DFT results

DD-r2SCANH with spin-orbit coupling gives In₃Te₄Cl (space group No. 8) a calculated bandgap of 1.54 eV.